Computed values

When SiHCl2(a) → SiHCl(a) + Cl(a) on the Cu(111) facet is calculated with harmonic transition-state theory on r2SCAN+rVV10//rev-vdW-DF2 (remark: the same calculation in rev-vdW-DF2 missed its lab check on barriers), the log10 of the forward rate constant in s⁻¹ (200 °C) is 10.2, the log10 of the forward rate constant in s⁻¹ (300 °C) is 10.7, the log10 of the forward rate constant in s⁻¹ (400 °C) is 11.1 and the log10 of the backward rate constant in s⁻¹ (300 °C, per site at unit coverages) is 9.6. When the reaction Al(CH3CH(CH2)CH3)Br* → Al(CH3CH(CH2)CH3)* + Br* on Al-terminated Al3Ta(110) is calculated with harmonic transition-state theory on rev-vdW-DF2 (remark: this method missed its lab check on barriers), the log10 of the forward rate constant in s⁻¹ (200 °C) is 8.4, the log10 of the forward rate constant in s⁻¹ (300 °C) is 9.1, the log10 of the forward rate constant in s⁻¹ (400 °C) is 9.6 and the log10 of the backward rate constant in s⁻¹ (300 °C, per site at unit coverages) is 12.3.